{"compound": "RuLaBa2O6", "space_group": "R-3", "system": "pressure: 10 GPa", "method": "WC", "net magnetic moment [μB/atom]": 0.30}
{"compound": "NbCaO2S", "space_group": "P4/mmm", "method": "DFT (PBE)", "remark": "doubtful: it includes the strain energy of another functional's geometry", "formation energy [eV/atom]": -2.21}
{"compound": "MoWSe4", "system": "two-dimensional structure", "method": "r2SCAN meta-GGA", "electron affinity [eV]": 5.27}
{"compound": "NbTaO5", "space_group": "P2/m", "method": "DFT (PBEsol)", "volume [Å³/atom]": 17.3}